CdPbSe4Zn2 [P3m1, trigonal] by HSE06 -> energy of formation -0.67 eV/atom
Lu2Si2S7 [C2/m] by B3PW91 -> calculated band gap 2.95 eV